First-principles data

crystal; space group; theory; remark; CBM effective mass [mₑ]
BaScS2F; P4/mmm, tetragonal; mTASK; -; 0.45
LiAgZnGeTe4; I-4, tetragonal; DFT-r2SCAN; doubtful; 0.26